formula  space group  case  method  remark  result  measured
Mg3Sn  P6_3/mmc  (0001) facet, 12.9 Å slab  MACE-MPA-0 (machine-learned potential)  -  surface energy γ 0.46 J m-2  -
Ru2Pt  R32  substitutional nickel impurity at the platinum site (Ni(Pt)), x_Ni = 25%  DFT (PBE)  -  density of states N(E) averaged over approximately E_F ± 0.4 eV 1.108 states/eV per atom  -
GaP  P3m1  Mg substituting for Ga, 1 in 18  DFT-LDA  doubtful  total spin magnetic moment of the cell 0.000 Bohr magnetons; largest single-site spin moment (m_max) 0.000 Bohr magnetons  -
ordered Sn0.25Ge0.75  R3m  (11-20) facet, d_slab = 4.2 Å, hydrogen termination  DFT (PBE)  -  valence band maximum below the vacuum level 4.95 eV  -
InBPSb  P3m1  -  HSE06@PBE  -  computed E_gap 0.79 eV  -
WMoS4  C2/m  -  DFT (PBE)  doubtful: it includes the strain energy of another functional's geometry  heat of formation -0.91 eV atom⁻¹  -
alpha-quartz SiO2  P3_221  substitutional germanium impurity at the silicon site (Ge(Si)), sublattice concentration 1/9  PBE+D3(BJ)  -  computed maximum bandgap in the neighbourhood of the Fermi energy 5.027 eV; computed energy separation between the highest filled and lowest empty states 5.027 eV  undoped SiO2 (quartz, P3121): band gap = 9.0 eV (approximate)
zinc blende InP  -  (110) facet, 12.5 Å slab  PBE+D3(BJ)  -  computed lowest direct bandgap 1.143 eV  bulk InP (zincblende, F-43m): band gap = 1.34 eV (300 K, direct)
PdNi  -  film with its surfaces parallel to the (100) planes, film thickness ~13 Å, {111}-oriented with respect to the parent cubic axes  vdW-DF-C09  -  WF 5.11 eV  -
InGa2SbAs2  P3m1  (11-20) facet, 4.3 Å slab  DFT (PBE)  -  surface energy γ 0.36 J m-2  -
CrPS4  C2/m  two-dimensional (2D) nanosheet, 1-layer-thick film  HSE06 hybrid DFT  -  largest single-site spin moment (m_max) 3.051 Bohr magnetons  -
brookite TiO2  Pbca  (010) facet, 9.2 Å slab  DFT-LDA  -  valence band maximum below the vacuum level 8.20 eV  TiO2 (phase not stated): ionisation energy = 7.3 eV
ordered Ga0.2Al0.8As0.2Sb0.8  P1  (010) facet, 8.7 Å slab  DFT (PBE)  -  surface energy γ 0.53 J m-2  -
AuCuBi  P4/nmm  (100) surface, 4.2 Å film  DFT (PBE)  -  WF 4.31 eV  -
wurtzite CuH  -  (10-10) facet, 12.2 Å slab  DFT (PBEsol)  -  valence band maximum below the vacuum level 4.40 eV  -
PtCu2  P-3m1  (11-20) facet, 5.4 Å slab  EAM (force field)  -  surface energy γ 2.31 J m-2  -